First-principles data

monoclinic hafnium oxide, hydrogen–oxygen complex (H_i–O_i), total magnetization (μB): 1 for q = 0, 0 for q = -1 by HISS (remark: one charge is never the lowest (negative U); this method missed its lab check) → (-/0) level relative to the valence band maximum 2.10 eV, (-/0) level's depth below the conduction band minimum 4.47 eV
anatase (titanium dioxide), substitutional bismuth on the titanium site (BiTi), total magnetization (μB): 0 for q = +1, 1 for q = 0 by DD-r²SCAN (remark: one charge is never the lowest (negative U)) → (0/+) level relative to the valence band maximum 3.09 eV, (0/+) level's depth below the conduction band minimum 0.88 eV
α-Al2O3 [R-3c], Bi substitutional on Al, overall spin moment 0 μB when the defect charge is 0, 1 μB when it is -1 by HSE06 → (-/0) level relative to the valence band maximum 7.04 eV, (-/0) level's depth below the conduction band minimum 1.07 eV
4H-silicon carbide [P63mc], sulfur–carbon complex (S_C–C_i), at the h site of C, total magnetic moment 1 μ_B for q = +1 and 0 μ_B for q = 0, metastable configuration for q = 0 by DD-r²SCAN → (0/+) level relative to the valence band maximum 1.83 eV, (0/+) level's depth below the conduction band minimum 1.68 eV
AlN (aluminum nitride), substitutional manganese on the aluminum site (MnAl), total magnetization (μB): 3 for q = +1, 4 for q = 0 by r2SCAN (remark: this method missed its lab check) → (0/+) level relative to the valence band maximum 1.22 eV, (0/+) level's depth below the conduction band minimum 3.69 eV
ordered Hf0.5Zr0.5O2 [Pc], fluorine–yttrium complex (FO–YHf), ordered phase of the alloy, minimum-energy defect configuration at each q by DD-r²SCAN (remark: its two charges lie on unlike sites or axes; not checked against measurements) → (2-/0) level relative to the valence band maximum 5.83 eV, pressure coefficient of ε(0/-2) − EV 15 meV/GPa, d(EC − ET)/dp, 0/-2 level -2 meV/GPa
Si (silicon), gold–bismuth complex (AuSi–BiSi), total magnetization (μB): 0 for q = 0, 1 for q = -1 by HISS (remark: the spin is unsure; this method missed its lab check) → (-/0) level relative to the valence band maximum 0.87 eV, (-/0) level's depth below the conduction band minimum 0.56 eV
InGaZnO4 (IGZO) [P2/m], nitrogen–silicon complex (NO–SiGa), cation-ordered cell, O site with 2 Ga + 2 Zn neighbours and average bond length 2.03 Å, M = 1 μB at charge +1, M = 0 μB at charge 0 by r2SCAN (remark: this method missed its lab check) → (0/+) level relative to the valence band maximum 0.68 eV, (0/+) level's depth below the conduction band minimum 1.11 eV
rutile germanium dioxide [P42/mnm], substitutional barium on the germanium site (BaGe) by r²SCAN with HSE06 band edges (remark: the host's gap may be too narrow) → (-/0) level relative to the valence band maximum 1.55 eV, (-/0) level's depth below the conduction band minimum 2.21 eV, (2-/-) level relative to the valence band maximum 2.37 eV, (2-/-) level's depth below the conduction band minimum 1.39 eV
rhombohedral barium titanate [R3m], substitutional antimony on the barium site (SbBa) by HSE06 (remark: the host's gap is unsure) → (+/3+) level relative to the valence band maximum 1.06 eV, (+/3+) level's depth below the conduction band minimum 3.10 eV
hexagonal lanthanum oxide, zinc in an interstitial position (Zn_i) by DD-RSH-CAM (remark: r2SCAN misplaces the host's 4f levels; a lower state may be missing; the host's gap may be too wide; this method missed its lab check) → (4-/3-) level relative to the valence band maximum 5.54 eV, (4-/3-) level's depth below the conduction band minimum 0.69 eV